First-principles data

| formula | case | functional | remark | precursor-state adsorption energy before reaction (negative = bound) [eV] | E$_{rxn}$ with the gaseous product still adsorbed, relative to the separated reactants [eV] | energy required to desorb the gaseous product [eV] |
|---|---|---|---|---|---|---|
| Si(111)-F surface | reaction H(g) + F* → HF(g) (abstraction by a radical) at a surface Si atom, lateral cell area of 1.15 nm² | RPBE//r2SCAN+rVV10 | not checked against measurements | 0.06 | -0.50 | 0.02 |